First-principles data

| Compound | Space group | System | Theory | Electron affinity [eV] |
|---|---|---|---|---|
| zinc-blende SnC | F-43m | (110) surface, 3.6 Å film, hydrogen-capped | DFT-PBE | 1.69 |